First-principles data

[DFT-PBE] HfPt₃SSe₇ (space group Pm) (remark: doubtful: it includes the strain energy of another functional's geometry): ΔE_f = -0.57 eV atom⁻¹